Calculated properties

According to rev-vdW-DF2, a bilayer of GaSe-type Ga2SSe (Se-Ga-Ga-S from the bottom) on ZrS2 midway between AbC AccA and AbC BaaB stacking (sites lettered from the bottom, anions in capitals, strained to a common lattice) (remark: not checked against measurements) has a dipole potential step (upper vacuum relative to lower vacuum) of -168.8 mV.